As measured, TlF (Pbcm) has a density of 8.23 g/cm³ (277 K) and a cohesive energy of 582 kJ/mol (heats of formation). r2SCAN+rVV10 gives the thallium fluoride TlF in P2_13, No. 198 a crystal density of 9.10 g/cm3, a ΔE vs. competing phases of 30 meV/atom and a cohesive energy of the solid of 3.48 eV/atom.